Calculations on Cs2CoMnS4 (Fddd) with r2SCAN+rVV10 yield an average volume per atom of 28.2 Å³ per atom.